r2SCAN+rVV10 run on NbMoNi₂Al₄ (P4̄m2), neutral Al on the Ni site (AlNi), 32-atom cell, from the pure elements finished: ΔE_f = -0.9 eV
r2SCAN+rVV10 run on Pb₆SnSe₂Te₅ (I4mm) finished: enthalpy of formation = -0.5 eV per atom
PBEsol+DMFT run on Li₂V₂Os₂SnPb (P4̄m2) finished: largest long-lived d-shell local moment in the paramagnetic state = 0.108 μB, largest unscreened (instantaneous) d-shell local moment = 1.880 μB
DFT (LDA) run on TiFeO₄ (I4̄m2), Ru on the Fe site (RuFe), 1 in 5 (remark: doubtful) finished: density of states N(E) averaged over approximately E_F ± 0.4 eV = 0.483 states/eV per atom, DOS spin polarization near E_F = -47.32 %, net spin magnetization integrated over the cell = 11.99 μB, highest spin magnetic moment among all atomic sites = 2.837 μB
DFT-HSE06 run on Hf4NbN5 (I4/m), (001) surface, 9.0 Å film finished: vacuum work function = 2.1 eV
PET-MAD-S 1.6 (machine-learned potential) run on ScZr₂Zn₅ (I4/mmm) (remark: without LO-TO splitting) finished: highest optical phonon frequency at Γ = 256 cm⁻¹
DFT-r2SCAN run on VTa4NbC6 (P3m1), Ti substituting for V, 1 in 4 finished: lattice constant a = 3.135 Å, lattice constant c = 15.29 Å, ⟨d_NN⟩ (dopant site, 6-fold coordination) = 2.177 Å, ΔV_atom/V_atom = 0.449 %
DFT-r2SCAN run on Ag2CdSnS4 (Pmn21), Si substituting for Sn, 1 in 4 finished: lattice constant a = 7.950 Å, cell length b = 7.168 Å, lattice constant c = 6.733 Å, ⟨d_NN⟩ (dopant site, 4-fold coordination) = 2.146 Å, ΔV_atom/V_atom = -2.488 %
DFT-r2SCAN run on LaIrZn, (11-20) film, about 11 Å thick finished: density of states N(E) averaged over approximately E_F ± 0.2 eV = 0.469 states/eV per atom
DFT-r2SCAN run on ZrCu2Sn (P63/mmc) finished: lattice constant a = 4.294 Å, lattice constant c = 8.435 Å, theoretical density = 8.309 g cm⁻³, average distance from each atom to its closest neighbor = 2.590 Å, shortest interatomic distance = 2.481 Å
DFT-PBEsol run on NiFe (P2/m) finished: density of states N(E) averaged over approximately E_F ± 0.4 eV = 1.040 states/eV per atom, DOS spin polarization near E_F = -37.71 %, highest spin magnetic moment among all atomic sites = 2.564 μB; vs expt.: Fe0.5Ni0.5 (alloy, Fm-3m): ordered moment = 2.54 μB (single crystal, for Fe, 300 K, disordered, neutron scattering)
PET-OMAD-S (machine-learned potential) run on ScAg₂Zn (P4mm) (remark: without LO-TO splitting) finished: highest optical phonon frequency at Γ = 205 cm⁻¹
EV93 run on Sc₂SbS (Pnma), (0 0 1) facet, 13.1 Å film finished: density of states N(E) averaged over approximately E_F ± 0.2 eV = 0.881 states/eV per atom
DFT-r2SCAN run on TiMnCoGe (F-43m) (remark: doubtful: it includes the strain energy of another functional's geometry) finished: enthalpy of formation = -0.3 eV per atom
DFT-PBEsol run on Y₂CoNi₃Ga₄ (P4̄m2), neutral Ni vacancy (VNi) (4-fold site), 30-atom cell, from the pure elements finished: ΔE_f = 1.1 eV
rev-vdW-DF2 run on WC-type zirconium monotelluride finished: density of states N(E) averaged over approximately E_F ± 0.4 eV = 0.288 states/eV per atom
vdW-DF-cx run on Pt₂PdZn₄ (I4/mmm), neutral Pd vacancy (VPd), 28-atom cell, from the pure elements (remark: doubtful: it includes the strain energy of another functional's geometry) finished: ΔE_f = 1.2 eV
mBEEF run on Y₂CuGa (Fm3̄m), (1 1 0) facet, 12.3 Å film (remark: doubtful) finished: density of states N(E) averaged over approximately E_F ± 0.2 eV = 0.566 states/eV per atom
DFT-r2SCAN run on MgZn5O6 (C2/m), (100) surface, 6.4 Å film finished: calculated lowest direct band-gap energy E_dir = 1.478 eV
DFT (LDA) run on Nb3V2C2N3 (P3m1) finished: density of states N(E) averaged over approximately E_F ± 0.4 eV = 0.532 states/eV per atom
HSE06+D3(BJ) run on UNI (P4/nmm), ultrathin sheet, 1 layer (remark: doubtful) finished: calculated bandgap energy = 1.1 eV
DFT-PBEsol run on LiAgMn₂Zr₂S₈ (Imm2) (remark: not the ground state) finished: volume per atom = 19 Å³ per atom
DFT-PBEsol run on SrMg₂Zn₂ (I4/mmm), neutral Zn vacancy (VZn), 25-atom cell finished: density of states N(E) averaged over approximately E_F ± 0.4 eV = 0.607 states/eV per atom
optB88-vdW run on La₃Zn₂Al (P4/mmm), (1 1 0) facet, 10.4 Å film finished: density of states N(E) averaged over approximately E_F ± 0.2 eV = 0.863 states/eV per atom
DFT-r2SCAN run on Cs₂Rb₃CuSb₂ (R3m) finished: conduction-band effective mass = 0.22 m0
DFT-r2SCAN run on MnFeCo₂Ni₆ (P2₁/m) finished: calculated bandgap energy = 0.0 eV
DFT-PBEsol run on Ga₄AlP₃As₂ (Cm), Ge on the As site (GeAs) (next to 4 Ga), 1 in 6 finished: calculated widest band gap in the vicinity of the Fermi level = 1.041 eV, calculated gap between the highest occupied and lowest unoccupied levels = 0.000 eV
optB88-vdW run on BaPtCu (P6̄m2), Au on the Pt site (AuPt), 1 in 8 (remark: doubtful: it includes the strain energy of another functional's geometry) finished: energy of substitution = 0.0 eV
r2SCAN+rVV10 run on MgPdNiO₄ (Imma), Ir on the Pd site (IrPd), 1 in 4 finished: energy of substitution = -0.7 eV
rVV10 run on HfZr₃S₈ (P2/m), ultrathin sheet, 1 layer (remark: doubtful) finished: conduction-band effective mass = 0.51 m0
r2SCAN+D3(BJ)-ATM run on OsOF₃ (Cmcm), ultrathin sheet, 2 layers finished: cleaving energy = 0.4 J/m2
DFT-PBEsol run on HfTiPdCu (P4mm) finished: elastic stiffness constant C33 = 214.3 GPa, elastic stiffness constant C44 = 93.15 GPa, isotropic Poisson ratio (VRH) = 0.310, aggregate compressional wave velocity V_P = 4.789 km/s, transverse elastic wave velocity in the polycrystal = 2.512 km/s, Debye temperature from elastic wave velocities = 333.9 K